DFT results

With HSE06 on r²SCAN geometries, we obtain for a Zn atom (bonded to 6 O; 3.48 Å from the defect) at an O vacancy (charge 0; the missing O was bonded to 2 In, 1 Ga and 1 Zn; nearest metals Zn at 1.8 Å, In at 1.8 Å, Ga at 2.3 Å, In at 2.6 Å and Zn at 3.3 Å) in amorphous In-Ga-Zn-O (In:Ga:Zn = 1:3:6) (remark: such values missed their lab check; a learned potential made the glass; it may ionize in a larger cell; the sign means little, as η is near 1) a quadrupole coupling C_Q of ⁶⁷Zn of -20.6 MHz.
Calculations on cyclo[C(CHCH2)CHCHCHCH] adsorbed on Rh(111) with RPBE//rev-vdW-DF2 (remark: the same calculation in rev-vdW-DF2 missed its lab check) yield a formation energy (against CH4(g) and H2(g)) of 7.80 eV.
With DFT (r2SCAN), we obtain for an H atom (nearest O at 0.990 and 2.41 Å; its O has Ga at 1.96 Å (which has 5 O), In at 2.18 Å (6 O), Zn at 2.29 Å (5 O)) at an O vacancy holding two H (charge +1; as one H on metal and a hydroxyl; the missing O was bonded to 2 Ga and 2 Zn; nearest metals Zn at 1.7 Å, Ga at 1.9 Å, Ga at 2.3 Å, Zn at 2.5 Å and Ga at 3.4 Å) in amorphous In-Ga-Zn oxide (In:Ga:Zn = 1:3:2) (remark: not checked against measurements; a learned potential made the glass; it may ionize in a larger cell; this form is never the stable one in HSE06) an isotropic ¹H hyperfine coupling of -15.4 MHz, a principal ¹H hyperfine value (smallest in size) of 29.0 MHz, a principal ¹H hyperfine value (middle in size) of -35.0 MHz and a principal ¹H hyperfine value (largest in size) of -40.0 MHz.
With ωB97M-V//ωB97X-D3(BJ), we obtain for gaseous Si(nPr)Cl3 (name: trichloro(propyl)silane) (remark: not checked against measurements) a vertical ionization energy of 10.98 eV, an adiabatic ionization energy of 10.05 eV and an anion vertical detachment energy of 2.44 eV.
Calculations on a Si-on-N antisite defect in β-Si$_3$N$_4$ (space group P6$_3$/m, no. 176) (charge 0, spin 1/2, on the N site with 3 Si at a mean 1.73 Å, about C3h symmetry, nucleus: N with 3 Si at 1.73 Å, 5.78 Å from the atom with the most spin, mean of 2 alike) with PBEsol on HSE06 geometries (remark: this charge is never the stable one) yield an isotropic ¹⁴N hyperfine coupling a of 0.55 MHz, an axial ¹⁴N hyperfine coupling b (A∥ = a + 2b) of 0.27 MHz, a quadrupole coupling eQVzz/h of ¹⁴N of -2.13 MHz and a net spin on the atom (in its Voronoi cell) of 0.005 electrons.
With r²SCAN+rVV10, we obtain for monoclinic (P21/c) HfO2 with Ca on 3.12% of the cation sites and compensating vacancies on 1.56% of the O sites (clamped to the polar phase's (001) plane at 0% biaxial strain, in its own lowest orientation, one quasi-random Hf31CaO63 cell) (remark: not checked against measurements) a shortest edge of the pseudocubic cell of 5.021 Å, a middle edge of the pseudocubic cell of 5.235 Å and a longest edge of the pseudocubic cell of 5.260 Å.
With LDA on r²SCAN geometries, we obtain for the extrinsic stacking fault on (111) in ZnS (space group F-43m) (remark: not checked against measurements) a fault energy of 15.3 mJ/m².
With r²SCAN+rVV10, we obtain for a 5-atom Ir cluster on α-cristobalite SiO2(101) with 2.4 OSiMe3 and 2.4 OH per nm² (remark: this method missed its lab check; reactions weren't searched for, so a lower one may exist) an energy of a form that breaks surface bonds, relative to the lowest intact form of -1.50 eV.
With RPBE on r²SCAN geometries, we obtain for vacancy-mediated migration of Co in TaSi$_2$ (space group P6$_2$22, no. 180) (replacing tantalum, with a tantalum-site vacancy as its partner) (remark: the same calculation in r2SCAN missed its lab check; an upper bound; a lower path may be missing) an activation energy of diffusion at a fixed vacancy concentration of 4.84 eV.
Calculations on a pair of neutral Se and Ir atoms in vacuum (ΔE = E$_{pair}$ − ΣE_atom, lowest electronic state identified) with scalar-relativistic r²SCAN (remark: not checked against measurements; lacks spin-orbit coupling, which matters here) yield an interaction energy (1.1 Å apart) of 127.3 eV, an interaction energy (1.2 Å apart) of 77.88 eV, an interaction energy (1.3 Å apart) of 46.82 eV, an interaction energy (1.4 Å apart) of 27.21 eV, an interaction energy (1.5 Å apart) of 14.76 eV and an interaction energy (1.6 Å apart) of 6.888 eV.
With PW6B95-D3(BJ)//ωB97X-D3(BJ), we obtain for an intermediate in the gas-phase ligand-exchange reaction ScBr$_3$ + AlI$_3$ → ScBr$_2$I + AlBrI$_2$ (singlet, both breaking and forming bonds present) (remark: not checked against measurements) an enthalpy at 298 K relative to the separated reactants of -151.3 kJ/mol.
With ωB97M-V//ωB97X-D3(BJ), we obtain for the electron-impact fragmentation of Ni(CO)$_3$(PH$_3$) gas into the anion Ni(CO)$_3$⁻ and the cation PH$_3$⁺ (remark: not checked against measurements) a thermochemical threshold energy at 0 K of 9.81 eV.
Calculations on an O atom (bonded to 3 Ga; 2.70 Å from the defect) at interstitial H (charge -1; as H on metal; nearest metals Ga at 1.5 Å, Ga at 2.7 Å, Ga at 2.9 Å, Ga at 3.1 Å and Ga at 3.4 Å) in amorphous-phase Ga$_2$O$_3$ with HSE06 on r²SCAN geometries (remark: such values missed their lab check; a learned potential made the glass; usually not the lowest form at this charge) yield a quadrupole coupling C_Q of ¹⁷O of 4.15 MHz.
With one-shot HSE06 on r²SCAN+rVV10 orbitals and geometries, we obtain for a free-standing (100) film of 6 cation layers cut from polar orthorhombic (Pca21) Hf0.5Zr0.5O2 (polar axis c, Hf and Zr in alternate planes, with 4 H2O taken up on each face per 26 Å² cell) (remark: not checked against measurements) an energy relative to the bulk monoclinic (P21/c) phase and free H2O at 0 K of -119.8 meV per cation and an energy of the crystal that it was cut from relative to the bulk monoclinic (P21/c) phase of 66.1 meV per cation.
Calculations on a 3-atom Pt cluster on bare Si(100), with buckled dimers (p(2×2)) (lowest form found, including any reaction with the surface) with r²SCAN+rVV10 (remark: it reacts with the surface, and a lower structure may well be missing) yield a shortest Pt-Pt distance within the cluster of 2.80 Å, a shortest distance to a surface Si atom of 2.31 Å, a net Bader charge on the cluster of -3.77 e, a net Hirshfeld spin moment on the cluster of 0.0 μB and an adhesion energy against the free cluster frozen in this shape (positive if bound) of 15.17 eV.
With HSE06 on r²SCAN geometries, we obtain for an In atom (with a share of the trapped electrons; neighbours O at 2.16, 2.20, 2.25 and 2.27 Å; nearest metal In at 2.78 Å; 1.99 Å from the defect) at an O vacancy holding one H (charge -1; as H on metal; the missing O was bonded to 3 In; nearest metals In at 1.8 Å, In at 2.0 Å, In at 2.5 Å, Zn at 2.6 Å and In at 3.6 Å) in amorphous In-Ga-Zn-O (In:Ga:Zn = 3:1:1) (remark: such values missed their lab check, which had only other elements; a learned potential made the glass; metals trap two of the electrons, and in HSE06 such forms are almost never as stable as charge +1) a quadrupole coupling C_Q of ¹¹⁵In of -182 MHz and a field-gradient asymmetry η of 0.77.
With r²SCAN+rVV10, we obtain for single Pt atom on freestanding monolayer 1H-MoTe$_2$ with an O_Te substitutional defect in the upper face (adsorption minimum, atom coming from beneath the sheet) (remark: this method missed its lab check) a height above the sheet's mid-plane of -2.86 Å.
With DFT-PBEsol, we obtain for off-center substitutional O at the Ru site in Ru$_2$Si (space group Pnma, no. 62) (Ru (4c), 1NN: Si, 2.45 Å) (remark: not checked against measurements) a formation energy relative to that of O's most stable site (extreme Ru-rich limit, where a native defect costs no energy) of 0.58 eV, a formation energy relative to that of O's most stable site (extreme Si-rich limit, where a native defect costs no energy) of 0.00 eV and a formation energy relative to that of O's most stable site (chemical potentials midway between their two extremes) of 0.24 eV.
Calculations on the reaction [C6H5S]* + MoCl5 → Cl* + [C6H5S]MoCl4 at a full inhibitor layer of benzenethiol (bound by PhSH + OH* → C6H5S* + H2O; 2.7 per nm²) on amorphous Al$_2$O$_3$ film surface with an areal OH density of 7.2/nm² (surface cell area 1.11 nm², p = 10 Pa) with transition-state theory on HSE06-D3(BJ)//r²SCAN+rVV10 (remark: not checked against measurements; in the adsorbed product the ligand only bridges to the surface; one patch of a glass that a learned potential made; the slab has a lower form; with estimated vibrations) yield a log10 of the rate constant of desorption of the gaseous product in s⁻¹ (400 °C) of 12.5.
Calculations on PH$_3$ on chlorine-terminated monoclinic HfO$_2$($\bar{1}$11) with terminal and bridging Cl densities of 2.3 and 6.9 per nm² (associative (non-dissociative) adsorption at 0.76 nm⁻²) with ωB97M-V//r²SCAN+rVV10 (remark: not checked against measurements) yield an adsorption energy (negative if bound) of -0.27 eV.
With DFT (r2SCAN), we obtain for a Ti-on-Zn substitution in GaInZnO$_4$ (space group R3m, no. 160) (ordered cell, defect charge +2) a distance from Ti to O (the 3 nearest O) of 1.86 Å, a stretching force constant between Ti and O (the 3 nearest O) of 14.3 eV/Å², a distance from Ti to O (the 4th nearest O) of 1.86 Å, a stretching force constant between Ti and O (the 4th nearest O) of 12.8 eV/Å², a distance from Ti to O (the 5th nearest O) of 2.33 Å and a stretching force constant between Ti and O (the 5th nearest O) of -1.1 eV/Å².
With RPBE, we obtain for Sc on an Al site at the Σ3 (112)[1$\bar{1}$0] symmetric tilt grain boundary of L1_2-ordered Al$_3$Sc (interface area per antisite atom A = 1.64 nm²) (remark: not checked against measurements; the cut leaves faces that lie above the crystal's plain ones) a Rice-Wang change in the work of separation per antisite atom (negative if embrittling) (antisite atom left where the cleavage finds it) of 1.09 eV.
Calculations on an extra Ba atom in fluorosilicate glass (SiOF) with 7% F (defect charge +2, ensemble average over cells) with DD-PBE0 on r²SCAN geometries (remark: not checked against measurements; the glass is a bond-switching model) yield a barrier to migrate 10 Å from its lowest site of 1.28 eV.
With HSE06-D3//r²SCAN+rVV10, we obtain for pyridine adsorbed on bare wurtzite ZnO(10-10) (associative (non-dissociative) adsorption at 0.75 nm⁻²) an adsorption energy (negative if bound) of -1.52 eV.